interstitial gallium near the interface between amorphous Al2O3 and the underlying amorphous InGa3Zn2O8 (1.3 Å into the amorphous InGa3Zn2O8 from interface 1, bonded to 4 O at charge +3, bonded to 1 Ga + 3 O at charge +1) was studied in hybrid DFT (HSE06) (remark: one site in one model; the defect moves or rebonds away from this site), where its net spin moment (charge state +1) equals 0.00 μB, its length of the Ga atom's shortest bond, to O (charge state +1) equals 1.898 Å and its intrinsic atomic orbital (IAO) charge of the Ga atom (charge state +1) equals 0.77 e.
Reacted AlMe2Cl (split into CH3AlCl (on Ga and N) and CH3 (on Ga)) on bare, unpassivated (10-10) GaN (adsorption density 1.01 nm⁻²) was studied in r2SCAN on r2SCAN+rVV10 geometries (remark: other products may be lower), where its shift of the vacuum level by the adsorbate (relative to the adsorbate-free surface) equals 0.11 eV.